Simulation summary

compound, space group, system, method, remark, result
"perovskite BaTiO3:Sr,Zr (4 Sr_Ba + 4 Zr_Ti per 8 f.u.)", -, "single quasirandom supercell with P1 symmetry at zero stress, pseudocubic axes a, b, c from shortest to longest", PBEsol, the same calculation in PBEsol on the r2SCAN+rVV10 structure missed its lab check, high-frequency dielectric constant along a 5.30; ion-clamped dielectric constant along b 5.28; ε_∞ along c 5.23
clean amorphous InGaZnO4 surface, -, "band of the antisymmetric C-H stretch of CH3 bonded to two Zn (the higher in wavenumber of 2 such; one mode per cell) at the reacting site after the step AlMe2* → AlMe* + Me* (earlier: AlMe3 monomer dissociates at its bond to Me), 1.2 nm² per periodic cell", rev-vdW-DF2, "not checked against measurements; one small patch, and a learned potential made the glass; the product may have lower forms", IR band intensity per simulation cell (electric field along the surface normal) 0.6 km/mol
BN, F-43m, "interstitial H next to interstitial H, charge +1, spin 1/2, about C3v symmetry, nucleus: N with 4 B at 1.56 to 1.61 Å and 1 H at 1.68 Å, 1.68 Å from the atom with the most spin, mean of 3 alike", PBEsol on HSE06 geometries, this charge is never the stable one, ¹⁴N Fermi contact hyperfine constant 13.0 MHz; dipolar hyperfine coupling T of ¹⁴N (A∥ = A_iso + 2T) 3.61 MHz; quadrupolar coupling constant C_Q for nitrogen-14 -0.56 MHz; local spin population from Voronoi analysis 0.060 electrons
the gas-phase abstraction IrCl(CO)3 + SiH3 → Ir(CO)3 + SiH3Cl, -, -, CCSD(T)//ωB97X-D3(BJ), "the same calculation in ωB97M-V missed its lab check on activation energies; strong spin-orbit coupling is left out; its basis overbinds saddles with such heavy atoms, so the barrier is probably too low", activation enthalpy ΔH‡ at 298 K for the doublet pathway from isolated reactants -47.8 kJ/mol
rutile TiO2, P42/mnm, "Pd on Ti's site, charge -2, spin 1, about D2h symmetry, nucleus: Ti with 6 O at 1.86 to 2.01 Å, 2.93 Å from the atom with the most spin, mean of 2 alike", DD-PBE0 on HSE06 geometries, not checked against measurements, ⁴⁷Ti quadrupolar coupling constant 26.0 MHz
glassy Al2SiO5, -, "reaction Si-O + HCl → Si-Cl + H-O of one molecule with one Si-O bond, at the saddle point for breaking a typical 1.63 Å bond between the Si under attack (4 O neighbors) and the leaving O (2 Si neighbors, bond angle 137°)", r²SCAN+rVV10, a learned potential made the glass; other bonds change too, "imaginary frequency ν‡ with the rest of the glass network frozen 128 cm-1; internuclear distance r between the attacked silicon and the leaving oxygen 1.82 Å; r(Si_attacked–Cl_molecule) 2.42 Å; Cl–H distance (Cl from the molecule, H the transferred atom) 1.86 Å; leaving O–transferred H separation 1.02 Å"
Ga_Hf point defect close to the interface of amorphous HfO2 on amorphous InGaZn4O7, -, "at a depth of 6.0 Å in amorphous HfO2 from interface 2, 6-fold coordinated by O", HSE06, one site in one model; one charge is only metastable; the glass itself may hold the carrier; involves a charge at which the stack's own anions bond to each other; this method missed its lab check, (+2/+1) charge transition level above the VBM of amorphous InGaZn4O7 0.07 eV; E_CBM(a-InGaZn4O7) − ε(+2/+1) 2.40 eV; (+2/+1) charge transition level above the VBM of amorphous HfO2 -0.08 eV; E_CBM(a-HfO2) − ε(+2/+1) 5.63 eV
amorphous In-Zn oxide (In:Zn = 5:1), -, "O atom (bonded to 3 In; 2.41 Å from the defect) at interstitial H (charge -1; as a hydroxyl; nearest metals In at 2.6 Å, In at 3.0 Å, In at 3.0 Å, In at 3.3 Å and In at 3.3 Å)", LAK on r²SCAN geometries, "such values missed their lab check; a learned potential made the glass; the structure isn't a minimum in HSE06; it may ionize in a larger cell; metals trap two of the electrons, and in HSE06 such forms are almost never as stable as charge +1; includes a lasting rearrangement of the glass", electric quadrupole coupling constant C_Q of the O-17 nucleus 3.42 MHz
SiO2/Si0.75Ge0.25(001) strained to Si, -, "Si dangling bond (backed by two Si and one Ge, a centre of the Pb family) with P in place of the Si near the interface, Si0.75Ge0.25 side of interface 1, d = 0.9 Å", HSE06, one site in one model, "net spin moment, q = 0 0.00 μ_B; shortest bond distance from the P atom, to a neighbouring Si, charge state 0 2.236 Å; IAO-based partial atomic charge on P at total charge 0 -0.25 e"
atomic I adsorbed on Rh(111) precovered with 1.3 hfac per nm², -, "1.57 nm² cell, hfac: hexafluoroacetylacetonate", r²SCAN+rVV10//rev-vdW-DF2, the same calculation in rev-vdW-DF2 missed its lab check on clean surfaces; the slab's lower magnetic state isn't used, ΔE_ads (negative for stable adsorption) -3.69 eV
fluorine interstitial (F_i) in a-In-Ga-Zn-O with In:Ga:Zn = 5:1:3, -, averaged over sites, HISS, a learned potential made the glass; not checked against measurements; a lower hop is often missed; one hop doesn't show how mobile it is, "lowest F hopping barrier, q = -1 1.07 eV"
In in place of one Ta atom 0.9 Å below the N-terminated ε-TaN(10-11) surface, -, In relaxes off the site, RPBE on rescaled rev-vdW-DF2 geometries, the same calculation in rev-vdW-DF2 missed its lab check on pure metals; a host atom moved far off its site, E_form(In_Ta) with respect to InH3(g) − 3/2 H2(g) and solid Ta 0.10 eV; segregation energy E_seg with respect to the same type of site at a depth of 3.3 Å (negative if this site is favoured) -2.55 eV
"bare, unpassivated (10-10) AlN", -, "Cl atom (in Cl3Si; bonded to Si, and to Al of the surface; Cl-Si 2.14 Å, Cl-surface Al 2.42 Å) of the adsorbed product of the step Si2Cl6 → SiCl3* + SiCl3* (SiCl3 = trichlorosilyl), adsorbed at a surface density of 1.08 × 10¹⁴ per cm²", r²SCAN ΔSCF on r²SCAN+rVV10 geometries, "its lab check passed, but had no case like this; the product may have lower forms", BE(Cl 2p3/2) relative to E_vac of the surface prior to adsorption (single-line experimental calibration) 205.78 eV
surface reaction MoBr4_ad → MoBr3_ad + Br_ad on Si-terminated MoSi2(112) (tetragonal phase) in the presence of 5.6 coadsorbed I per nm², -, slab cell with a surface area of 1.24 nm², harmonic transition-state theory on optB88-vdW//rev-vdW-DF2, "the same calculation in rev-vdW-DF2 missed its lab check on clean surfaces' barriers; the surface itself rearranges; the layer rearranges into a higher form than its reference, and a lower one may exist; the search may have missed a lower arrangement of the layer; may be too fast, as any rise to the separated fragments isn't counted", "log10 k_fwd (s⁻¹) at 200 °C 4.7; log10 k_fwd (s⁻¹) at 300 °C 6.0; log10 k_fwd (s⁻¹) at 400 °C 7.0; log10(reaction probability per collision from the gas) at 300 °C, site blocking by the layer ignored -12.8"
α-cristobalite SiO2(101) at a hydroxyl coverage of 4.9 nm⁻² (one OH per silanol Si), -, "reaction O-BCl2* + H2 → O-BHCl* + HCl (co-reactant's ligand exchange; following O-H* + BCl3 → O-BCl2* + HCl; the grafted B is bonded to one O of the surface), A_cell = 1.63 nm²", r²SCAN+rVV10, not checked against measurements, ΔE_ads of the pre-reaction complex (negative when bound) -0.08 eV; E(separated products) − E(separated reactants) 0.69 eV; pre-desorption reaction energy E_rxn (vs. separated reactants) 0.25 eV; energy cost of releasing the product molecule from the surface into the gas phase 0.43 eV
Mn substituting for Si at the Σ11 (113)[1-10] symmetric tilt grain boundary in fluorite NiSi2, -, one solute atom per 0.72 nm², PBEsol, not checked against measurements; the cut leaves faces that lie above the crystal's plain ones, "solute-induced change in the work of separation per solute atom in the Rice-Wang model, lowest-energy site on either fracture surface (negative = embrittling) 0.91 eV"
clean rutile SnO2(110) slab, -, "ordered monolayer of the phosphonic acid C7H9O3P (R-PO(OH)2 → RPO3H* + H*, R = benzyl, H* on a surface anion), packing density 3.11 molecules/nm², 2 per supercell", rev-vdW-DF2, "not checked against measurements; sensitive to the slab's thickness; a proton has passed between the heads, so the equation gives their average form", SAM formation energy per molecule vs the unfunctionalized surface and gas-phase precursor (negative if exothermic) -3.54 eV; monolayer formation energy per unit area from the uncoated surface and the gas (negative if favourable) -11.0 eV/nm²
amorphous In-Ga-O with In:Ga = 2:1, -, "O atom (neighbours Ga at 1.92 Å (which has 5 O), In at 2.09 Å (5 O), In at 2.18 Å (6 O)), quenched sample no. 4, free of defects, convolved with a 1 eV broadening function, energies calibrated on the observed peak of ZnO", r²SCAN with half a core hole, such values missed their lab check; a learned potential made the glass, leading-edge position of the O K-edge XAS at σ_abs = 0.25 Mb 531.31 eV; spectral centroid E_c of the oxygen K-edge absorption in the range 528 to 548 eV 538.53 eV; O K-edge XAS peak position (1st of 2 peaks) 535.0 eV; energy of the 2nd of 2 peaks in the O K-edge XANES 538.8 eV
aqueous-phase H2O2 oxidation of the Si(OH)3-SiH2SiH3 cluster model of Si at its Si-Si bond, -, "1 M etchant, +3 explicit H2O, multi-step oxidation", ωB97M-V/SMD//B3LYP-D4, this method missed its lab check, "electronic energy change on forming the reactant complex from the isolated reactants -42.1 kJ/mol; electronic energy change from the isolated reactants to the first TS (silicon–oxygen bond formation and hydrogen transfer) 11.1 kJ/mol; relative electronic energy of the adduct intermediate (separated reactants set to zero) 3.8 kJ/mol; SCF energy of TS2 relative to the separated reactants, Si-O bond making, Si-Si and O-O bond rupture with H transfer 43.0 kJ/mol; product complex (PC) electronic energy relative to infinitely separated reactants -590.3 kJ/mol"
bare β-Ga2O3(010), -, "Si atom (bonded to 2 N and 2 C) of intact adsorbed SiMe2(NMe2)2, coverage 0.73 per nm²", HSE06 ΔSCF on r²SCAN+rVV10 geometries, "its lab check passed, but had no case like this; the surface is metastable, as it has a lower form; at best metastable, as a reacted form is lower", BE(Si 2p3/2) relative to E_vac of the surface prior to adsorption (single-line experimental calibration) 108.13 eV
β-Si3N4(0001) with 6.0 NH2/nm² and 6.0 NH/nm², -, "band of the antisymmetric N-H stretch of NH2 bonded to Si (one mode per cell) at the reacting site before the step N-H* + N-Hf(NH2)3* → (N)2Hf(NH2)2* + NH3 (earlier: HfCl4 binds at N-H and loses Cl as HCl, then NH3 replaces the grafted group's Cl with NH2, releasing HCl (three times)), 1.5 nm² per periodic cell", PBEsol, -, average length of the stretching bonds 1.023 Å
MoH2Cp2 adsorbed on Mo(110), -, -, r²SCAN+rVV10//rev-vdW-DF2, "the same calculation in rev-vdW-DF2 missed its lab check; an adsorbate's ring lies on the surface, and has nearly left its metal; some starts fell apart, so it may be short-lived", ΔE_ads (negative for stable adsorption) -5.03 eV; formation energy referenced to solid Mo and gas-phase CH4 and H2 8.15 eV
amorphous In-Ga-O with In:Ga = 1:1, -, "Ga atom (with a share of the trapped electrons; neighbours O at 1.89, 1.90 and 1.94 Å; nearest metal In at 2.66 Å; 1.97 Å from the defect) at an O vacancy holding one H (charge -1; as H on metal; the missing O was bonded to 1 In and 2 Ga; nearest metals Ga at 2.0 Å, Ga at 2.2 Å, In at 2.3 Å, In at 2.8 Å and In at 3.5 Å)", r²SCAN, "such values missed their lab check; a learned potential made the glass; metals trap two of the electrons, and in HSE06 such forms are almost never as stable as charge +1; includes a lasting rearrangement of the glass", ⁷¹Ga quadrupolar coupling constant C_Q -24.3 MHz; EFG asymmetry parameter η 0.34
gaseous WCl5(NHtBu), -, name: (tert-butylamido)pentachlorotungsten, binary-encounter-Bethe (BEB) theory on G0W0 levels//ωB97X-D3(BJ), not checked against measurements, total electron-impact ionization cross section at 12 eV 1.00 Å²; total electron-impact ionization cross section at 15 eV 5.17 Å²; total electron-impact ionization cross section at 20 eV 13.9 Å²; total electron-impact ionization cross section at 30 eV 25.6 Å²; total electron-impact ionization cross section at 50 eV 34.7 Å²; total electron-impact ionization cross section at 70 eV 36.3 Å²